Calculated properties

| Formula | Case | Functional | Remark | Normalized first moment of the O K-edge absorption spectrum over 528–548 eV (1 eV broadening, calibrated to the measured ZnO peak, 64-site average) [eV] | Centre of gravity of the oxygen K-edge X-ray absorption from 528 to 548 eV, with 1 eV broadening and the energy scale set by the measured ZnO peak, smallest of 64 site values [eV] | Highest O K-edge XAS centroid among 64 sites (528–548 eV window, 1 eV broadening, aligned to the experimental peak of ZnO) [eV] | 1σ(E_centroid) for O K-edge XAS over 64 sites [eV] | Centroid of the O K-edge X-ray absorption spectrum from 528 to 548 eV, broadened by 1 eV, aligned to the experimental peak of ZnO and averaged over the 6 O sites coordinated by 2 Ga and 1 Zn [eV] | Normalized first moment of the O K-edge absorption spectrum over 528–548 eV (1 eV broadening, calibrated to the measured ZnO peak, 3-site average for O bound to 3 Ga) [eV] |
|---|---|---|---|---|---|---|---|---|---|
| amorphous indium gallium zinc oxide with an atomic ratio of In:Ga:Zn = 1:2:1 | random O atom, no defects | LAK with a full core hole on r²SCAN geometries | such values missed their lab check; a learned potential made the glass | 538.58 | 538.04 | 539.08 | 0.27 | 538.73 | 539.06 |